Zn2PN3 (Cmc21, no. 36); vdW-DF3-opt2 (remark: doubtful: it includes the strain energy of another functional's geometry); enthalpy of formation -0.49 eV/atom
Ga5N2PAs2 (R3m); MACE-MPA-0 (machine-learned potential); enthalpy of formation -0.18 eV/atom
SnNbSi6C4Ge4 (Amm2, no. 38); OFR2 (remark: doubtful: it includes the strain energy of another functional's geometry); enthalpy of formation 0.30 eV/atom
In3NiMn2 (P4/mmm, no. 123); MACE-MPA-0 (machine-learned potential); enthalpy of formation 0.09 eV/atom
MgSc2Se4 (I-4); LAK; enthalpy of formation -1.55 eV/atom
Ga2Ni2S5 (P63/mmc, no. 194); rev-vdW-DF2; enthalpy of formation -0.59 eV/atom
MgHg3Se3Te (Pmm2); SCAN; enthalpy of formation -0.31 eV/atom
AlCuCo2 (P4/mmm, no. 123); r2SCAN (remark: doubtful); enthalpy of formation -0.11 eV/atom
FeMoS4Cl (P4/nmm); rVV10; enthalpy of formation -0.43 eV/atom
SrSnS2 (R-3m); r2SCAN; enthalpy of formation -1.40 eV/atom
Ga4Al3Sb2As5 (R3m); vdW-DF-cx (remark: doubtful: it includes the strain energy of another functional's geometry); enthalpy of formation -0.28 eV/atom
Hf4TiCr (Amm2); PBEsol; enthalpy of formation 0.12 eV/atom
BiPd6Pb (Cmmm, no. 65), Cmmm ordering; MACE-MPA-0 (machine-learned potential); enthalpy of formation -0.27 eV/atom
MnNi3Y2Ge4 (P-4m2, no. 115); r2SCAN (remark: doubtful); enthalpy of formation -0.69 eV/atom
NiMnSrAs2 (I-4m2, no. 119); rMS-RPBEl (remark: doubtful: it includes the strain energy of another functional's geometry); enthalpy of formation -0.65 eV/atom
NiPt2Fe (Pmmm, no. 47); PET-OMat-S (machine-learned potential); enthalpy of formation -0.20 eV/atom
SnAu2Al2 (P3m1, no. 156); MACE-MPA-0 (machine-learned potential); enthalpy of formation -0.07 eV/atom
Fe4CaSb12 skutterudite; r2SCAN (remark: doubtful: it includes the strain energy of another functional's geometry); enthalpy of formation -0.07 eV/atom
Ni2CuSn (Amm2); SOGGA (remark: doubtful: it includes the strain energy of another functional's geometry); enthalpy of formation -0.20 eV/atom
AlAuS2 (I-42d, no. 122); PBEsol; enthalpy of formation -0.61 eV/atom
Ge2Sb2Te3S2 (Cm); LDA; enthalpy of formation -0.10 eV/atom
Hg2SnMg2S5 (R3m, no. 160); MACE-MPA-0 (machine-learned potential); enthalpy of formation -0.61 eV/atom
SrCa3Au4 (P3m1); PET-OMAD-S (machine-learned potential); enthalpy of formation -0.54 eV/atom
CsPdO6Cl (P312); LDA (remark: doubtful: it includes the strain energy of another functional's geometry); enthalpy of formation -0.52 eV/atom